First-principles data

| Compound | Symmetry | System | Functional | Remark | Result |
|---|---|---|---|---|---|
| Ge3SiO8 | P2/m | - | MS2 | - | calculated minimum direct energy gap 2.721 eV |
| In2STe2 | Imm2 | - | r²SCAN | - | lowest zone-center optical phonon frequency (negative if imaginary) 47.86 cm^-1; average κL at 300 K 3.064 W m-1 K-1; average κL at 300 K (isotopically pure) 3.092 W m-1 K-1 |
| LaPtAs | P63/mmc | - | GGA-PBEsol | - | volume 21.9 Å^3/atom |
| VNb | Cmmm | - | LDA | - | density of states N(E) averaged over approximately EF ± 0.2 eV 1.476 states/eV per atom; average vF 4.302 10⁵ m/s |
| ZnAs | Pbca | at 4 GPa | HSE06 | doubtful | calculated minimum direct energy gap 1.582 eV |
| tin tetrafluoride | I41md | - | HSE06+BSE | - | Eb (lowest direct exciton) 1.884 eV; first bright exciton energy EX 3.548 eV; refractive index n at 589 nm with electron-hole interaction 1.580 |
| Cu2HgBrCl2I | P1 | -0.8% biaxial strain in the (001) plane | GGA-PBEsol | - | strain energy 0.245 meV/atom; mean in-plane stress (negative in compression) -0.187 GPa |
| ScAuF4 | P4/mmm | - | r²SCAN | - | calculated density 6.786 g/cm3; average nearest-neighbor distance 2.216 Å; lattice parameter along the a axis 3.562 Å; length of lattice vector c 6.130 Å; average distance from the Au site to its 8 nearest neighbors 2.586 Å |
| LiAgSc2Se3Te | P1 | - | N12 | doubtful | hole effective mass (harmonic mean over directions) 2.611 m0 |
| BiAsSeTe2 | P2/m | - | TASK | - | hole effective mass (harmonic mean over directions) 0.293 m0 |
| Sn2PbSi | P-6m2 | - | r²SCAN | without LO-TO splitting | highest optical phonon frequency at Γ 407 cm^-1 |
| Mg2AlNO2 | Cmc21 | - | GGA-PBEsol | - | GH 62.98 GPa; VRH Young's modulus 163.9 GPa; Poisson's ratio νH in the Hill approximation 0.301; longitudinal wave speed cL in a polycrystal 8.693 km s⁻¹; isotropic aggregate VS 4.635 km s⁻¹ |